Computed values

PBEsol energies in the five-frequency model gives In solute in Ag under −0.5 GPa at T = 400 °C (remark: positive pressure is hydrostatic tension) a solute diffusion activation energy of 1.72 eV.